Calculated properties

the reaction RuO(CH2CHCH2)* → Ru(CH2CHCH2)* + O* on Ru(0001) by harmonic transition-state theory on rev-vdW-DF2 (remark: this method missed its lab check on barriers) -> log10(k1/s⁻¹), forward step, T = 200 °C 8.8, log10(k1/s⁻¹), forward step, T = 300 °C 9.6, log10(k1/s⁻¹), forward step, T = 400 °C 10.2, log10 kb (s⁻¹ per site, unit coverages) at 300 °C 6.9
amorphous InGaZnO4, O atom (bonded to 1 In and 2 Zn; 3.81 Å from the defect) at an O vacancy holding one H (charge -1; as H on metal; the missing O was bonded to 2 Ga and 1 Zn; nearest metals Zn at 1.6 Å, Ga at 1.8 Å, Ga at 1.9 Å, Zn at 3.2 Å and In at 3.3 Å) by DFT-r2SCAN (remark: such values missed their lab check; a learned potential made the glass; it may ionize in a larger cell; metals trap two of the electrons, and in HSE06 such forms are almost never as stable as charge +1) -> nuclear quadrupole coupling constant C_Q of ¹⁷O 2.60 MHz, quadrupole asymmetry parameter η 0.41
cobalt disilicide (Fm-3m, #225), randomly distributed Co vacancies, concentration 17% on the cobalt sublattice, 5.8 per 100 sites overall by DFT-PBEsol -> DOS at EF 0.30 states/(eV atom)
elementary step Mo(OH)Cl4* + * → MoCl4* + OH* on Mo(111) by harmonic transition-state theory on optB88-vdW//rev-vdW-DF2 (remark: the same calculation in rev-vdW-DF2 missed its lab check on barriers; the path may rise further; only an estimate, as no saddle converged; further bonds break past the saddle) -> log10(k1/s⁻¹), forward step, T = 200 °C 12.1, log10(k1/s⁻¹), forward step, T = 300 °C 12.1, log10(k1/s⁻¹), forward step, T = 400 °C 12.1, log10 kb (s⁻¹ per site, unit coverages) at 300 °C 11.2
cobalt metal (P63/mmc, #194), close-packed ledges of alternating A and B character on the (0001) surface plane, vicinal (01-16), 6.4 Å terraces, step height 1 ML, no reconstruction, avg. of 2 alternating steps, avg. over Co sites with CN = 9 for r_cut = 2.92 Å by DFT-PBEsol -> outward displacement from the bulk position normal to the vicinal surface -0.05 Å, mean bond-length relaxation (d − d_bulk)/d_bulk -1.1 %, εd − EF (occupied states only) -2.05 eV, magnetic moment on the atom 1.70 Bohr magnetons
clean monoclinic HfO2(-111) surface, C atom (in C3H9Si; bonded to 3 H and Si; one of 3 alike) of reacted SiMe3(NHSiMe3) (split into C3H9Si (on O) and C3H10NSi (on Hf)), adsorption density 0.76 nm⁻² by r2SCAN+rVV10 (remark: other products may be lower) -> shortest C–H bond length 1.09 Å, maximum C–H bond length 1.10 Å, C-Si bond distance 1.87 Å, vertical offset Δz from the highest non-H atom of the pre-adsorption surface 2.3 Å
CoCp2 adsorbed on Al/Co-terminated CoAl(110) by detailed balance with unit sticking on optB88-vdW//rev-vdW-DF2 (remark: the same calculation in rev-vdW-DF2 missed its lab check on binding energies; the program warned about an electronic state) -> desorption rate constant at 200 °C, log10(k/s⁻¹) 5.7, desorption rate constant at 300 °C, log10(k/s⁻¹) 8.0, desorption rate constant at 400 °C, log10(k/s⁻¹) 9.5
alpha-quartz silicon(IV) oxide, N dopant on an O site paired with a S dopant on an O site, charge +1, C1 symmetry, local vibrational mode: the only one, in a phonon gap by HSE06 at r2SCAN's lattice (remark: its lab check passed, but had no case like this) -> harmonic vibrational frequency 955 1/cm
corundum (aluminum(III) oxide), Be dopant on an Al site, ground-state configuration in each charge state by DD-r2SCAN (remark: not checked against measurements) -> relaxation volume in charge state -1 with the Fermi level at the valence band maximum -0.2 Å³, charge-state -1 relaxation volume, Fermi level pinned to the conduction band edge -8.3 Å³, sensitivity of the defect formation energy to biaxial tensile strain in the (001) plane, charge state -1, electron chemical potential at the VBM -20 meV/%, dE_f/dε (uniaxial stress ∥ [100], tensile ε > 0, q = -1, EF = E_VBM) -7 meV/%
elemental silicon, Hf at an interstitial site, charge +2, spin 1, about C3v symmetry, nucleus: Si with 4 Si at 2.33 to 2.52 Å and 1 Hf at 2.52 Å, 2.52 Å from the atom with the most spin, mean of 3 alike by DFT-HSE06 (remark: the ground state is unsure) -> N↑ − N↓ in the atom's Voronoi cell 0.048 electrons, integrated s spin density inside the atomic PAW sphere 0.002 electrons, PAW-sphere p spin population of the atom -0.007 electrons, Nd↑ − Nd↓ in the atom's PAW sphere 0.013 electrons
a-InZnO (In:Zn = 1:1), O atom (neighbours Zn at 1.96 Å (which has 4 O), In at 2.04 Å (5 O), In at 2.14 Å (5 O); 3.66 Å from the defect) at an O vacancy holding two H (charge +1; as two H on metals; the missing O was bonded to 2 In and 1 Zn; nearest metals Zn at 1.8 Å, In at 2.1 Å, In at 2.2 Å, In at 3.2 Å and In at 3.4 Å) by DFT-r2SCAN (remark: a learned potential made the glass; the structure isn't a minimum in HSE06; this form is never the stable one in HSE06) -> local s spin magnetization inside the PAW sphere 0.001 electrons, atomic p spin population (PAW sphere) 0.053 electrons
amorphous 2:1:1 indium-gallium-zinc oxide, O atom (bonded to 1 In, 1 Ga and 1 Zn at 1.85 to 2.23 Å), melt-quench model no. 5, without defects by r2SCAN with semicore states (remark: such values missed their lab check; a learned potential made the glass) -> nuclear quadrupole coupling constant C_Q of ¹⁷O 3.51 MHz